{"formula": "a free-standing (11-20) film of 10 cation layers cut from α (corundum, R-3c) Ga2O3", "case": "indexed on a 5.0 × 5.0 × 13.4 Å cell, bare", "xc": "LDA on r2SCAN+rVV10 geometries", "remark": "not checked against measurements", "surface energy (mean of both faces) [J/m²]": 1.76, "energy relative to the bulk β (C2/m) phase [meV per cation]": 206.3, "energy of the crystal that it was cut from relative to the bulk β (C2/m) phase [meV per cation]": -6.1, "magnitude of the difference between its faces' vacuum levels [eV]": 0.00}
{"formula": "freestanding (111) film of cubic-phase CeO2 (fluorite, space group Fm-3m) with a thickness of 5 cation layers", "case": "with 1 × (3 O replaced by 2 N) on each face per 51 Å² cell", "xc": "r2SCAN on r2SCAN+rVV10 geometries", "remark": "not checked against measurements", "surface energy (mean of both faces, relative to the crystal and free NH3 and H2O at 0 K) [J/m²]": 2.62, "energy relative to the bulk cubic (fluorite, Fm-3m) phase and free NH3 and H2O at 0 K [meV per cation]": 835.6, "energy change from the bare film (per 3 O replaced by 2 N, taking up NH3 and giving off H2O, negative if favorable) [eV]": 5.673, "magnitude of the difference between its faces' vacuum levels [eV]": 0.00}
{"formula": "(001)-cut slab of alpha-PbO2-type TiO2 (Pbcn) with 6 cationic layers and vacuum on both sides", "case": "indexed on a 4.5 × 5.5 × 4.9 Å cell, 2×1 cell, with 3 H2O taken up on each face per 50 Å² cell", "xc": "r2SCAN on r2SCAN+rVV10 geometries", "remark": "the same calculation in r2SCAN+rVV10 missed its lab check", "surface energy (mean of both faces, relative to the crystal and free H2O at 0 K) [J/m²]": 0.06, "energy change from the bare film (per H2O taken up, negative if favorable) [eV]": -1.295}
{"formula": "free-standing (0001) La2O3 slab (hexagonal, P-3m1) comprising 4 cation layers", "case": "indexed on a 3.9 × 3.9 × 6.1 Å cell, 2×2 cell, with 1 × (O replaced by 2 F) on each face per 53 Å² cell", "xc": "one-shot HSE06 on r2SCAN+rVV10 orbitals and geometries", "remark": "not checked against measurements; it may have no barrier to the lower form; only metastable", "surface energy (mean of both faces, relative to the crystal and free HF and H2O at 0 K) [J/m²]": 0.06, "energy relative to the bulk hexagonal (P-3m1) phase and free HF and H2O at 0 K [meV per cation]": 24.1, "energy change from the bare film (per O replaced by 2 F, taking up HF and giving off H2O, negative if favorable) [eV]": -2.216, "change in ionisation energy from the bare film (from the bulk band edge, mean of both faces) [eV]": 0.03}